Simulation summary

## α-Bi2Se3, substitutional Na impurity at the Bi site
DD-RSH-CAM results
minimum Na–Se interatomic distance in charge state -2: 2.92 Å
off-center distance of the Na dopant, charge state -2: 0.02 Å